Formula, Space group, System, Functional, Remark, Surface energy [J/m2]
barium strontium oxide BaSrO2, "P-6m2, hexagonal", "(11-20) facet, 9.1 Å slab", r2SCAN+D3(BJ), doubtful: it includes the strain energy of another functional's geometry, 1.1
NbMo4 intermetallic, "Fmmm, orthorhombic", "(0 1 0) facet, 4.5 Å slab", DFT (LDA), doubtful: it includes the strain energy of another functional's geometry, 3.1